Formula  Symmetry  Case  Method  Result
barium scandium indium silicide (BaScInSi2)  Cmmm  +2.4% biaxial strain in the (001) plane, other dimensions held  DFT (PBE)  mean distance to the nearest neighbour 2.831 Å; shortest distance from Sc to its first shell of neighbours 2.813 Å; longest distance from Sc to its first shell of neighbours 2.890 Å
Cd5HgS3Te3  P3m1  +2% biaxial strain in the (11-20) plane, other dimensions held  DFT (r2SCAN)  mean distance to the nearest neighbour 2.657 Å; shortest distance from S to its first shell of neighbours 2.569 Å; longest distance from S to its first shell of neighbours 2.701 Å
silver copper sulfide (AgCuS)  P4/nmm  +3.6% biaxial strain in the (100) plane, other dimensions held  DFT (PBEsol)  mean distance to the nearest neighbour 2.502 Å; shortest distance from Ag to its first shell of neighbours 2.660 Å; longest distance from Ag to its first shell of neighbours 2.913 Å
Ga4PAsSb2  R3m  on the lattice of In4PAsSb2  DFT (PBEsol)  mean distance to the nearest neighbour 2.641 Å; mean distance from the Ga site to its 4 nearest neighbours 2.712 Å
Hf4ZrSe10  -  sheet, +4.8% biaxial strain in its plane  DFT (r2SCAN)  mean distance to the nearest neighbour 2.709 Å; height between the outermost atoms 2.949 Å; shortest distance from Hf to its first shell of neighbours 2.707 Å; longest distance from Hf to its first shell of neighbours 2.715 Å
Ti2Ni2Cu2Al9  P3m1  +3.38% shear strain between [0001] and [11-20]  DFT (PBEsol)  mean distance to the nearest neighbour 2.480 Å; shortest distance from Cu to its first shell of neighbours 2.409 Å; longest distance from Cu to its first shell of neighbours 3.119 Å
cerium lithium phosphide (CeLi2P2)  P4/nmm  on the lattice of CeRh2P2  DFT (PBEsol)  mean distance to the nearest neighbour 2.462 Å; mean distance from the Li site to its first shell of neighbours 2.379 Å
lanthanum cadmium germanide (La2CdGe)  Amm2  on the lattice of La2CdPb  DFT (PBE)  mean distance to the nearest neighbour 3.189 Å; mean distance from the Ge site to its 9 nearest neighbours 3.339 Å
indium copper oxide (In3Cu5O4)  C2  +2.25% biaxial strain in the (100) plane, other dimensions held  DFT (PBE)  mean distance to the nearest neighbour 1.991 Å; shortest distance from Cu to its first shell of neighbours 1.845 Å; longest distance from Cu to its first shell of neighbours 1.862 Å
tantalum aluminum carbide (Ta3AlC2)  P6_3/mmc  +3% uniaxial strain along [0001], other dimensions held  DFT (LDA)  mean distance to the nearest neighbour 2.304 Å; shortest distance from Ta to its first shell of neighbours 2.178 Å; longest distance from Ta to its first shell of neighbours 2.211 Å
ScInN2  P3m1  +1.5% biaxial strain in the (0001) plane, other dimensions held  DFT (PBEsol)  mean distance to the nearest neighbour 2.130 Å; shortest distance from N to its first shell of neighbours 2.107 Å; longest distance from N to its first shell of neighbours 2.196 Å
ZrWN2  P3m1  on the lattice of TiWN2  DFT (PBE)  mean distance to the nearest neighbour 1.932 Å; mean distance from the Zr site to its 4 nearest neighbours 2.029 Å